Computed values

Cd3Au2Sc2 [R-3m, No. 166]; PBEsol; volume: 20 Å3/atom